DFT results

Q: What does r²SCAN+rVV10 give for a bilayer of WSSe (S-W-Se from the bottom) on WSSe (Se-W-S from the bottom) with its upper layer shifted 1/6 of the cell's long diagonal from AbA AbA stacking (under a vertical pressure of 1 GPa, sites lettered from the bottom, anions in capitals, AbA BcB is at 1/3) (remark: not checked against measurements)?
A: The energy (enthalpy) relative to AbA BcB stacking is 65.10 meV per unit cell, the interlayer spacing between the facing atomic planes is 3.314 Å and the electrostatic potential step (vacuum above minus below) is -14.3 mV.